Calculated properties

We ran DFT (r2SCAN) on a (001)-oriented surface of orthorhombic cobalt nickel silicide CoNi2Si6 (No. 71) (5.7 Å thick) and found that its density of states within about 0.2 eV of the Fermi level is 0.465 states/eV per atom.
When cubic TiCo intermetallic (No. 221) is calculated with DFT (r2SCAN) (remark: doubtful), the density of states within about 0.2 eV of the Fermi level is 0.627 states/eV per atom and the largest spin moment on one atom is 1.275 μB.
We ran PBE+D3(BJ) on a sheet of PbO-type iron monotelluride (2 layers thick) and found that its density of states within about 0.2 eV of the Fermi level is 0.599 states/eV per atom, its spin polarisation near the Fermi level is 13.25 % and its largest spin moment on one atom is 2.058 μB.
We ran DFT (r2SCAN) on a (010)-oriented surface of monoclinic barium pernitride (No. 15) (8.7 Å thick) and found that its density of states within about 0.2 eV of the Fermi level is 0.543 states/eV per atom.
We ran DFT (r2SCAN) on trigonal ordered InP0.5Sb0.5 (No. 156) and found that its density of states within about 0.2 eV of the Fermi level is 0.026 states/eV per atom.
We ran DFT (LDA) on a (0001)-oriented surface of delta-Ni2Al3 (4.9 Å thick) and found that its density of states within about 0.2 eV of the Fermi level is 0.305 states/eV per atom.
We ran WC on the (110) surface of BaGe5 (Imma) (6.3 Å film) and found that its density of states within about 0.2 eV of the Fermi level is 0.250 states/eV per atom.
We ran DFT-PBE on the (100) surface of ZrGe (Pnma) (7.0 Å film) and found that its density of states within about 0.2 eV of the Fermi level is 0.519 states/eV per atom.
We ran rSCAN on a sheet of NbS2 (P-3m1) (1 layer) and found that its density of states within about 0.2 eV of the Fermi level is 0.574 states/eV per atom.
We ran DFT (r2SCAN) on a (100) film of ordered PtGe0.5Si0.5 (~8 Å thick ({110} of the parent tetragonal lattice), outermost Ge replaced by Ta) and found that its density of states within about 0.2 eV of the Fermi level is 0.358 states/eV per atom.
We ran DFT-PBE on a (10-10)-oriented surface of rhombohedral ordered Zr0.5Ti0.5N (No. 166) (5.4 Å thick) and found that its density of states within about 0.2 eV of the Fermi level is 0.557 states/eV per atom.
When a (101)-oriented surface of tetragonal cobalt distannide (No. 140) (4.1 Å thick) is calculated with r²SCAN+rVV10, the density of states within about 0.2 eV of the Fermi level is 0.918 states/eV per atom.